DFT results

| compound | space group | case | theory | remark | result |
|---|---|---|---|---|---|
| LiNbO3-type TiMgO3 | R3c | Nb_Ti center | r²SCAN with HSE06 band edges | - | trap level Et − Ev (0/+) 4.35 eV; trap depth Ec − Et (0/+) 0.76 eV |
| Nb3S4(11-20) surface | P63/m | outermost layer S, subsurface Nb and NbS | r2SCAN meta-GGA | - | electron work function 3.72 eV |
| MoS2 | - | Na migration by the interstitial mechanism, bulk 2H, charge +1 | r2SCAN meta-GGA | r2SCAN's barrier changed by -0.16 eV from the smaller supercell to the larger, so it may not be converged in the cell's size; this method missed its lab check | energy barrier for diffusion within the (0 0 1) plane 1.18 eV |
| Fe2Se3S(0 0 1) surface | Pm | outermost layer Se, subsurface Fe and S, from the bulk band edges | HSE06 hybrid DFT | - | CBM depth below vacuum 3.68 eV |